DFT results

monoclinic TlK2RbI4 (P2/m) | r2SCAN+rVV10 | isochoric specific heat at 298 K 0.225 J/(g K)